formula  space group  system  functional  remark  result
triclinic Pr₂Mn₃Sb₄S₁₂  P1̄  (001) slab, top layer Mn, then S (out of SbS) and SbS, from the bulk band edges  DFT-r2SCAN  4f levels left out  CBM depth below vacuum 3.32 eV
Ge  -  substitutional tin neighboring substitutional aluminum  DFT-HSE06  -  total magnetisation (charge state -1) 0 μ_B
ZnO  -  sodium replacing zinc neighboring nitrogen replacing oxygen  PBE0  a level of Na_Zn may be missing  binding energy of the complex (positive = bound) for (N_O–Na_Zn)′ from N_O× + Na_Zn′ 0.37 eV
tetragonal TmCo₂B₂C  I4/mmm  (101) slab, top layer a half-occupied layer of Tm, then Co  DFT-r2SCAN  -  isotropic surface stress f (tensile positive) 0.1 N/m
triclinic La₄Bi₂O₉  P1  chlorine replacing oxygen, site at 0.17 0.6 0.58, multiplicity 1, Wyckoff letter a  r²SCAN with HSE06 band edges  -  full width at half maximum of the emission band at 300 K for hole capture at charge -1 0.50 eV
wurtz-stannite Li₂CdSnS₄  -  lithium on the tin site  r²SCAN with HSE06 band edges  -  trap level Et − Ev (+1/+3) 0.99 eV; trap depth Ec − Et (+1/+3) 2.07 eV; trap level Et − Ev (−1/+1) 1.56 eV; trap depth Ec − Et (−1/+1) 1.50 eV; trap level Et − Ev (−3/−2) 2.67 eV; trap depth Ec − Et (−3/−2) 0.39 eV
tetragonal ZrP₂S₆  P4₂/m  vacancy on the sulfur sublattice, 4j site at (0.18, 0.84, 0), most favorable growth conditions for the defect  r²SCAN with HSE06 band edges  From another starting structure this defect rearranged the whole cell, so a lower form exists, its energies are upper limits, and its levels may be wrong  defect formation energy at mid-gap 0.68 eV
La2Ti4O11  C2/c  (100) surface, ending in O over La, from the bulk band edges  DFT-r2SCAN  -  ionization energy 6.61 eV
rock-salt LaP  Fm-3m  -  r²SCAN+rVV10  -  dNN(La–P) 3.03 Å
vlodavetsite (Ca₂Al(SO₄)₂ClF₂·4H₂O)  -  (001) slab, top layer 4 O, then Ca, from the bulk band edges  DFT-r2SCAN  -  CBM depth below vacuum 0.89 eV
trigonal ordered CuIn₀.₅Ga₀.₅O₂  P3̄m1  (011̄1) slab, top layer a half-occupied layer of Ga, then O, from the bulk band edges  DFT-HSE06  -  CBM depth below vacuum 3.13 eV
orthorhombic TaB  Cmcm  isolated Al solute atom  DFT-r2SCAN  it replaces Ta  enthalpy of solution at saturation 1.10 eV; ΔV on adding the solute -2.4 Å³ per solute atom
monoclinic Sn₃O₄  P2₁/c  chlorine replacing oxygen, on the 4e position, fractional coordinates 0.23, 0.68, 0.5  r²SCAN+rVV10 with HSE06 band edges  -  full width at half maximum of the emission band at 300 K for hole capture at charge 0 0.39 eV
weberite-type Ag₂Te₂O₇  -  (011) slab, top layer 3 O, then O  DFT-r2SCAN  -  WF 6.96 eV
CaCu5-type SrPt₅  -  (101̄1) slab, top layer a half-occupied layer of Pt, then Pt and Pt and, on the other side, top layer a half-occupied layer of Pt, then SrPt₂  DFT-r2SCAN  -  γ_avg 1.75 J/m²; azimuthally averaged mean surface stress (tensile > 0) 1.7 N/m
tetragonal Cd₃BeS₄  I4̄2m  -  r²SCAN with HSE06 band edges  -  n-type Fermi-level limit below the conduction band edge -0.34 eV
tetragonal Sr₂SnO₄  P4₂/ncm  (100) slab, top layer a half-occupied layer of O, then O, from the bulk band edges  DFT-HSE06  -  CBM depth below vacuum 2.49 eV
hexagonal HfMn₆Sn₆  P6/mmm  isolated Au solute atom  DFT-r2SCAN  it replaces Sn; with a chemical potential of 0.0 eV for the replaced atom  enthalpy of solution from the pure element -0.01 eV
Ag2Ga2Te3S  C2  (001) surface, ending in Ag over Te, from the bulk band edges  r²SCAN+rVV10  -  CBM depth below vacuum 4.20 eV
AgGa₀.₂₃₃Rh₀.₇₆₇O₂  R3̄m  chemically disordered alloy  DFT-HSE06  -  conduction band edge near k = (0, 0.31, 0.95) relative to the VBM 2.52 eV
orthorhombic CuC₆N₂H₄SCl  Ima2  -  r²SCAN+rVV10  -  energy of exfoliation 26.8 meV Å⁻²; energy per atom required to isolate a layer from the bulk 40 meV/atom; vacuum level shift ΔE_vac across the layer 3.35 eV; layer height h from lowest to highest nucleus 6.19 Å
rhombohedral ordered Ga₀.₈Al₀.₂Sb  R3m  silicon replacing aluminum  r²SCAN+rVV10 with HSE06 band edges  -  trap level Et − Ev (0/+1) 0.96 eV; trap depth Ec − Et (0/+1) 0.00 eV
Sr2GaTaO6  I4/m  (110) surface, ending in Sr2O2 over O, from the bulk band edges  DFT-r2SCAN  -  CBM depth below vacuum -0.23 eV
tetragonal LiUN₂  I4₁/amd  (103) slab, top layer U, then N, from the bulk band edges  DFT-r2SCAN  -  CBM depth below vacuum 1.85 eV